Simulation summary

compound & symmetry & case & theory & remark & result \\
\hline
ruthenium aluminide & Pm$\bar{3}$m & free-standing 1.12 nm thick (111) film, 13 atomic planes, Al termination on each side, ordered F adsorption on the top surface at 6.5 atoms nm⁻², [10$\bar{1}$] transport at 300 K, from projections onto atom-centered spheres & r2SCAN & - & fraction of the ballistic conductance carried by layer 6 from the top (Ru) 14.6 %; fraction of the ballistic conductance carried by layer 7 from the top (Al) 0.3 %; fraction of the ballistic conductance carried by layer 8 from the top (Ru) 15.8 %; fraction of the ballistic conductance carried by layer 9 from the top (Al) 0.5 %; fraction of the ballistic conductance carried by layer 10 from the top (Ru) 14.4 %; fraction of the ballistic conductance carried by layer 11 from the top (Al) 0.6 % \\
IrAl & Pm$\bar{3}$m & free-standing 5.08 nm thick (110) film, 24 atomic layers thick, [001] transport at 300 K, states projected onto atom-centered spheres & r2SCAN & - & relative contribution of atomic layer 7 from the top (aluminum and iridium) to the ballistic conductance 3.4 %; relative contribution of atomic layer 8 from the top (aluminum and iridium) to the ballistic conductance 3.5 %; relative contribution of atomic layer 9 from the top (aluminum and iridium) to the ballistic conductance 3.3 %; relative contribution of atomic layer 10 from the top (aluminum and iridium) to the ballistic conductance 3.3 %; relative contribution of atomic layer 11 from the top (aluminum and iridium) to the ballistic conductance 3.3 %; relative contribution of atomic layer 12 from the top (aluminum and iridium) to the ballistic conductance 3.3 % \\
TaSi2 & P6222 & free-standing 0.83 nm diameter [2-1-10] nanowire, 18 atoms per repeat, as Ta6Si12, 300 K, current along the wire, by projection on atomic spheres & r2SCAN & partly reconstructed from the ideal cut & relative contribution of under-coordinated atoms to the ballistic conductance 94.0 % \\
nickel monosilicide & Pnma & free-standing 1.11 nm thick (001) film, 16-atomic-layer slab, Si-terminated on both sides, unrelaxed spacing of 0.59 Å to the subsurface Ni layer, ordered N adlayer (5.9 atoms/nm²) on the top surface, T = 300 K, transport along [010], projected onto atomic spheres & r2SCAN & - & fraction of the ballistic conductance carried by layer 6 from the top (Ni) 7.6 %; fraction of the ballistic conductance carried by layer 7 from the top (Ni) 7.6 %; fraction of the ballistic conductance carried by layer 8 from the top (Si) 1.9 %; fraction of the ballistic conductance carried by layer 9 from the top (Si) 1.8 %; fraction of the ballistic conductance carried by layer 10 from the top (Ni) 7.3 %; fraction of the ballistic conductance carried by layer 11 from the top (Ni) 7.6 % \\
tungsten disilicide & I4/mmm & free-standing 1.14 nm thick (110) film, 5 layers of atoms, upper face decorated with ordered nitrogen adatoms (5.6 nm⁻²), J ∥ [1$\bar{1}$$\bar{1}$], T = 300 K, decomposed by projected weight in spheres around the atoms & r2SCAN & - & ballistic conductance projected onto the N adsorbate, normalized to the total 3.5 %; relative contribution of atomic layer 1 from the top (tungsten and silicon) to the ballistic conductance 26.7 %; relative contribution of atomic layer 2 from the top (tungsten and silicon) to the ballistic conductance 16.1 %; relative contribution of atomic layer 3 from the top (tungsten and silicon) to the ballistic conductance 11.3 %; relative contribution of atomic layer 4 from the top (tungsten and silicon) to the ballistic conductance 11.2 %; relative contribution of atomic layer 5 from the top (tungsten and silicon) to the ballistic conductance 31.1 % \\
iridium & Fm$\bar{3}$m & free-standing 3.11 nm thick (111) film, 14 layers of atoms, upper face decorated with ordered nitrogen adatoms (7.8 nm⁻²), J ∥ [10$\bar{1}$], T = 300 K, decomposed by projected weight in spheres around the atoms & r2SCAN & the adsorbed layer is unstable against desorbing as molecules & ballistic conductance projected onto the N adsorbate, normalized to the total 0.6 %; proportion of the total ballistic conductance G$_{bal}$ in atomic plane 1, counting from the top 5.9 %; proportion of the total ballistic conductance G$_{bal}$ in atomic plane 2, counting from the top 7.4 %; proportion of the total ballistic conductance G$_{bal}$ in atomic plane 3, counting from the top 6.3 %; proportion of the total ballistic conductance G$_{bal}$ in atomic plane 4, counting from the top 6.8 %; proportion of the total ballistic conductance G$_{bal}$ in atomic plane 5, counting from the top 7.3 % \\
OsAl & Pm-3m & free-standing 0.43 nm thick (111) film, 5 atomic layers, both faces Al-terminated, 300 K, current along [10-1], by projection on atomic spheres & r2SCAN & magnetic here, unlike the bulk, perhaps spuriously; functionals differ widely on its moments & fraction of the ballistic conductance carried by layer 1 from the top (Al) 3.7 %; fraction of the ballistic conductance carried by layer 2 from the top (Os) 45.0 %; fraction of the ballistic conductance carried by layer 3 from the top (Al) 2.6 % \\
cobalt monosilicide & P2$_1$3 & free-standing 3.07 nm thick (100) film, 56 atomic layers thick, Co/Si termination on both sides, each cut 1.32 Å above the adjacent Co/Si layer, at 300 K, current ∥ the less conductive in-plane <100> axis, atomic-sphere projection & r2SCAN & magnetic here, unlike the bulk, perhaps spuriously; functionals differ widely on its moments & fraction of the ballistic conductance carried by layer 37 from the top (Si) 0.1 %; fraction of the ballistic conductance carried by layer 38 from the top (Co) 2.2 %; fraction of the ballistic conductance carried by layer 39 from the top (Co) 2.7 %; fraction of the ballistic conductance carried by layer 40 from the top (Si) 0.1 %; fraction of the ballistic conductance carried by layer 41 from the top (Si) 0.2 %; fraction of the ballistic conductance carried by layer 42 from the top (Co) 3.2 % \\
Ru2Al3 & I4/mmm & free-standing 2.86 nm thick (001) film, 20 atomic layers, both faces Al-terminated and cut 1.26 Å above the next Ru layer, 300 K, current along [010], by projection on atomic spheres & r2SCAN & - & fraction of the ballistic conductance carried by layer 1 from the top (Al) 0.9 %; fraction of the ballistic conductance carried by layer 2 from the top (Ru) 11.3 %; fraction of the ballistic conductance carried by layer 3 from the top (Al) 0.5 %; fraction of the ballistic conductance carried by layer 4 from the top (Ru) 9.2 %; fraction of the ballistic conductance carried by layer 5 from the top (Al) 1.2 %; fraction of the ballistic conductance carried by layer 6 from the top (Al) 0.9 % \\
ditantalum nitride & P$\bar{3}$m1 & free-standing 0.82 nm diameter [10-10] nanowire, periodic Ta$_{14}$N$_7$ cell of 21 atoms, current parallel to the wire at 300 K, weighted by atomic-sphere projections & r2SCAN & magnetic here, unlike the bulk, perhaps spuriously; another spin state competes & relative contribution of under-coordinated atoms to the ballistic conductance 63.0 % \\
AuAl2 & Fm-3m & free-standing 3.12 nm thick (111) film, 27 atomic layers, both faces Al-terminated and cut 0.87 Å above the next Au layer, 300 K, current along [10-1], by projection on atomic spheres & r2SCAN & - & fraction of the ballistic conductance carried by layer 13 from the top (Al) 1.8 %; fraction of the ballistic conductance carried by layer 14 from the top (Au) 6.4 % \\
rhenium & P6$_3$/mmc & free-standing 2.9 nm thick (0001) film, 13 atomic layers thick, [11$\bar{2}$0] transport at 300 K, states projected onto atom-centered spheres & r2SCAN & a lower magnetic state may have been missed & proportion of the total ballistic conductance G$_{bal}$ in atomic plane 1, counting from the top 9.1 %; proportion of the total ballistic conductance G$_{bal}$ in atomic plane 2, counting from the top 6.0 %; proportion of the total ballistic conductance G$_{bal}$ in atomic plane 3, counting from the top 7.8 %; proportion of the total ballistic conductance G$_{bal}$ in atomic plane 4, counting from the top 7.1 %; proportion of the total ballistic conductance G$_{bal}$ in atomic plane 5, counting from the top 8.5 %; proportion of the total ballistic conductance G$_{bal}$ in atomic plane 6, counting from the top 7.2 % \\
Al3Ir & P63/mmc & free-standing 1.94 nm thick (10-10) film, 16 atomic layers, both faces Al-terminated, 300 K, current along [1-210], by projection on atomic spheres & r2SCAN & partly reconstructed from the ideal cut & fraction of the ballistic conductance carried by layer 1 from the top (Al) 5.3 %; relative contribution of atomic layer 2 from the top (aluminum and iridium) to the ballistic conductance 12.0 %; relative contribution of atomic layer 3 from the top (aluminum and iridium) to the ballistic conductance 12.6 %; fraction of the ballistic conductance carried by layer 4 from the top (Al) 2.4 %; relative contribution of atomic layer 5 from the top (aluminum and iridium) to the ballistic conductance 6.5 %; relative contribution of atomic layer 6 from the top (aluminum and iridium) to the ballistic conductance 5.4 % \\
tantalum mononitride & P$\bar{6}$m2 & free-standing 2.94 nm thick (11-20) film, 20 atomic layers thick, [0001] transport at 300 K, states projected onto atom-centered spheres & r2SCAN & magnetic here, unlike the bulk, perhaps spuriously & relative contribution of atomic layer 1 from the top (tantalum and nitrogen) to the ballistic conductance 25.4 %; relative contribution of atomic layer 2 from the top (tantalum and nitrogen) to the ballistic conductance 11.9 %; relative contribution of atomic layer 3 from the top (tantalum and nitrogen) to the ballistic conductance 4.8 %; relative contribution of atomic layer 4 from the top (tantalum and nitrogen) to the ballistic conductance 2.2 %; relative contribution of atomic layer 5 from the top (tantalum and nitrogen) to the ballistic conductance 1.9 %; relative contribution of atomic layer 6 from the top (tantalum and nitrogen) to the ballistic conductance 1.0 % \\
Mo3Al & Pm-3n & free-standing 0.61 nm thick (110) film, 7 atomic layers, both faces Mo-terminated and cut 0.87 Å above the next Al layer, 300 K, current along [001], by projection on atomic spheres & r2SCAN & magnetic here, unlike the bulk, perhaps spuriously; functionals differ widely on its moments & fraction of the ballistic conductance carried by layer 7 from the top (Mo) 25.3 % \\
gold & Fm$\bar{3}$m & free-standing 2.3 nm diameter [110] nanowire, periodic cell of 69 atoms, current parallel to the wire at 300 K, weighted by atomic-sphere projections & r2SCAN & - & relative contribution of under-coordinated atoms to the ballistic conductance 39.0 % \\
NbAs & I41md & free-standing 2.95 nm thick (001) film, 20 atomic layers, unlike faces with the top one Nb-terminated, 300 K, current along the more conductive in-plane <100> axis, by projection on atomic spheres & r2SCAN & magnetic here, unlike the bulk, perhaps spuriously & fraction of the ballistic conductance carried by layer 7 from the top (Nb) 6.0 %; fraction of the ballistic conductance carried by layer 8 from the top (As) 0.6 %; fraction of the ballistic conductance carried by layer 9 from the top (Nb) 3.7 %; fraction of the ballistic conductance carried by layer 10 from the top (As) 0.6 %; fraction of the ballistic conductance carried by layer 11 from the top (Nb) 4.0 %; fraction of the ballistic conductance carried by layer 12 from the top (As) 0.7 % \\
zirconium disilicide & Cmcm & free-standing 0.83 nm diameter [100] nanowire, periodic Zr$_4$Si$_8$ cell of 12 atoms, current parallel to the wire at 300 K, weighted by atomic-sphere projections & r2SCAN & partly reconstructed from the ideal cut & relative contribution of under-coordinated atoms to the ballistic conductance 96.0 % \\
CuAl2 & I4/mcm & free-standing 3.11 nm thick (110) film, 29 atomic layers, both faces Al-terminated and cut 1.35 Å above the next Al layer, with 4.9 O atoms/nm² adsorbed in an ordered layer on the top face, 300 K, current along [001], by projection on atomic spheres & r2SCAN & - & fraction of the ballistic conductance carried by layer 12 from the top (Al) 1.7 %; fraction of the ballistic conductance carried by layer 13 from the top (Al) 3.3 %; fraction of the ballistic conductance carried by layer 14 from the top (Al) 1.7 %; fraction of the ballistic conductance carried by layer 15 from the top (Cu) 7.9 %; fraction of the ballistic conductance carried by layer 16 from the top (Al) 1.6 %; fraction of the ballistic conductance carried by layer 17 from the top (Al) 3.3 % \\
TiSi2 & Fddd & free-standing 3.1 nm thick (111) film, with a the shortest axis and c the longest, 50 atomic layers, both faces Si-terminated and cut 0.28 Å above the next Si layer, 300 K, current along [1-10], by projection on atomic spheres & r2SCAN & partly reconstructed from the ideal cut & fraction of the ballistic conductance carried by layer 25 from the top (Si) 0.5 % \\